InGaS2 (P-3m1), sheet, 1 layer; HSE06@PBE; theoretical band gap 2.8 eV
(110)-oriented ZB AsGa surface, t_film = 8.0 Å; r²SCAN; theoretical band gap 1.3 eV; vs observed: bulk AsGa (sphalerite, F-43m): band gap 1.43 eV (at Γ)